DFT results

According to DFT (r2SCAN), a neutral nitrogen vacancy defect (next to 2 Al and 4 Sc) in YSc3Al2N6 [#12] (36 atoms per supercell, pure elements as reference) has a ΔE_f of 3.9 eV.